Computed values

Zn0.75Mn0.25V2O4 (I41/a), random alloy by HSE → calculated band gap 2.7 eV
monoclinic SnGe2I6 (C2/m) by r2SCAN+rVV10 → calculated band gap 1.9 eV
Mn2Al3 (P4132) by r²SCAN → calculated band gap 0.0 eV; vs expt.: Mn2Al3 (phase not stated): band gap 0 eV (metallic, no gap)
Cd0.733Mg0.267CN2 (R-3m), random solid solution by HSE → calculated band gap 3.9 eV
Sr0.5Ba1.5Ti6O13 (C2/m), random alloy by HSE → calculated band gap 1.4 eV
L21 YPd2In by r²SCAN → calculated band gap 0.0 eV
Mg0.5Zn0.5Te (P63mc), random solid solution by HSE → calculated band gap 2.7 eV
trigonal BaSi4O9 (P321) by r²SCAN → calculated band gap 5.3 eV
monoclinic Ba4PtP (P2/m) by r2SCAN+rVV10 → calculated band gap 0.0 eV
YTi0.625Al0.375O3 (Pnma), random alloy by HSE → calculated band gap 2.3 eV
Sc2Te1.125Se1.875 (Fddd), random solid solution by HSE → calculated band gap 1.0 eV
HfSe0.333S2.667 (P21/m), random solid solution by HSE → calculated band gap 1.9 eV